Calculations on Co1 Fe2 Mn1 Ni2 (space group P2/m, no. 10) (constrained to the MnCoPt2Ni2 lattice) with HSE06 yield a net spin moment of 2.36 μB/atom.
With PBEsol, we obtain for Rb2 S4 Sb1 Sc1 (space group P2/m, no. 10) (remark: without LO-TO splitting) an ω_max(Γ) of 286 cm-1.